NaCaVO4 (Cmcm) / r²SCAN / band gap E_g neglecting spin-orbit coupling (r2SCAN): 4.09 eV
trigonal Sc4Ga2CN (#164) / r²SCAN / enthalpy of formation: -0.98 eV per atom